CuAl2-type Ta2Ni ((001) plane strained biaxially by -3%) was studied in PET-MAD-S 1.6 (machine-learned potential), where its lowest optical phonon at the zone centre (negative if imaginary) equals 92.52 cm⁻¹.
hexagonal LaTaSi3 [P6_3/mmc] was studied in TPSS, where its density of states within about 0.2 eV of the Fermi level equals 0.443 states/eV per atom.
trigonal Fe2CoIr6 [P-31m] ((0001) plane strained biaxially by +4.5%) was studied in HSE (remark: doubtful: the cell isn't fully relaxed), where its net magnetic moment equals 1.0 μB/atom.
Within r²SCAN, trigonal GaAl2N2P [P3m1] (uniaxial [11-20] strain of -0.75%) (remark: doubtful) is found to have an electron-phonon coupling constant λ of 0.180 and an electrons' mean free path at 300 K of 48.90 nm.